Simulation summary

(111) Hg2Pd6B surface [#225], slab: large / r2SCAN meta-GGA / r2SCAN-calculated adsorption energy E_ads for CH 2.65 eV